[revPBE] cubic Co2FeSi (Fm-3m), neutral iron-site vacancy, 32-atom host supercell: net μ_spin per cell = 36.96 μB, highest spin moment of any atom = 2.697 μB
[PBE+rVV10L] stishovite (SiO2) (P4_2/mnm), substitutional phosphorus on the oxygen site, +1% biaxial strain in the (001) plane, 1/16 doping: net μ_spin per cell = 1 μB, highest spin moment of any atom = 0.403 μB
[PBE+D3(BJ)] trigonal In3GaSe2S2 (P3m1), substitutional cadmium on the indium site (next to 1 In and 3 S), 1/12 substitution (remark: doubtful: the moment doesn't fit the electron count, so bands are partly filled on this k-mesh): net μ_spin per cell = 0.554 μB, highest spin moment of any atom = 0.026 μB
[PBE] tetragonal ZnAlInSe4 (I-4), neutral aluminum-site vacancy, 35-atom host supercell (remark: doubtful: the moment doesn't fit the electron count, so bands are partly filled on this k-mesh): net μ_spin per cell = 1.252 μB, highest spin moment of any atom = 0.145 μB
[PBE] CsCl (Cmmm), S substituting for Cl, under -3% of biaxial strain in the (110) plane, 25% S: net μ_spin per cell = 1 μB, highest spin moment of any atom = 0.754 μB
[PBEsol] rhombohedral LiAgCl2 (R-3m), neutral silver-site vacancy, 28-atom host supercell (remark: doubtful): net μ_spin per cell = 0.310 μB, highest spin moment of any atom = 0.024 μB
[RPBE+D3] MgCdZn6O8 (Cm), P substituting for O (site 2 of 6), 1 in 16 (remark: doubtful): net μ_spin per cell = 0.333 μB, highest spin moment of any atom = 0.085 μB
[rev-vdW-DF2] trigonal Mo2S3Se (P3m1), neutral molybdenum on the sulfur site (site 3 of 3), 24-atom host supercell (remark: doubtful): net μ_spin per cell = 2.004 μB, highest spin moment of any atom = 1.569 μB
[PBE+D3] orthorhombic MgSiN2 (Pna21), Al substituting for Si, 25% Al: net μ_spin per cell = 0.935 μB, highest spin moment of any atom = 0.184 μB
[PW91] tetragonal SrCaF4 (P4/mmm), neutral calcium-site vacancy, 48-atom host supercell: net μ_spin per cell = 1.998 μB, highest spin moment of any atom = 0.149 μB
[r²SCANh] In2PAs (R3m), neutral P vacancy, 28-atom cell (remark: doubtful): net μ_spin per cell = 1 μB
[revTPSS] SnSiO4 (Pc), B substituting for Si, 1 in 4: net μ_spin per cell = 1 μB, highest spin moment of any atom = 0.466 μB
[PBE] α-CaAlF5 (C2/c), neutral Al vacancy, 28-atom cell: net μ_spin per cell = 3 μB, highest spin moment of any atom = 0.591 μB
[PBEsol] Ge3Si3N8 (R3), neutral Ge vacancy, 28-atom cell: net μ_spin per cell = 4 μB
[RPBE] monoclinic SnSi9 (Cm), neutral silicon-site vacancy (site 8 of 9), 30-atom host supercell (remark: doubtful: the moment doesn't fit the electron count, so bands are partly filled on this k-mesh): net μ_spin per cell = 0.673 μB, highest spin moment of any atom = 0.289 μB
[PBE] Ga3AlAs4 (P3m1), neutral As vacancy (site 1 of 4), 32-atom cell (remark: doubtful: the moment doesn't fit the electron count, so bands are partly filled on this k-mesh): net μ_spin per cell = 0.667 μB, highest spin moment of any atom = 0.038 μB
[r2SCAN] rhombohedral CuFeTi2O6 (R3), substitutional tantalum on the titanium site (site 2 of 2), 1/8 substitution: net μ_spin per cell = 19 μB, highest spin moment of any atom = 3.805 μB
[LDA] trigonal In2GaAl3N6 (P3m1), substitutional selenium on the nitrogen site (site 6 of 6), doped with 16.7% selenium (remark: doubtful): net μ_spin per cell = 0.120 μB, highest spin moment of any atom = 0.074 μB
[PBEsol] CdGa2GeN4 (I-4), neutral Ga-on-Ge antisite, 32-atom cell (remark: doubtful): net μ_spin per cell = 0.235 μB, highest spin moment of any atom = 0.023 μB
[PBE] tetragonal Ca2Ge (I4/mmm), substitutional sodium on the calcium site, +1.5% biaxial strain in the (001) plane, 1/16 doping (remark: doubtful): net μ_spin per cell = 1 μB
[rev-vdW-DF2] trigonal CdH2O2 (P-3m1), neutral hydrogen-site vacancy, 30-atom host supercell: net μ_spin per cell = 0.999 μB, highest spin moment of any atom = 0.346 μB
[r2SCAN] α-Li3BN2, substitutional germanium on the boron site, 1/4 substitution: net μ_spin per cell = 1 μB, highest spin moment of any atom = 0.238 μB
[MS2] chalcopyrite AgAlS2 (I-42d), Cd substituting for Al, 1 in 8: net μ_spin per cell = 0.902 μB, highest spin moment of any atom = 0.052 μB
[r2SCAN] orthorhombic CaZn3O4 (Amm2), substitutional nitrogen on the oxygen site (next to 2 Ca and 2 Zn), doped with 25% nitrogen: net μ_spin per cell = 0.999 μB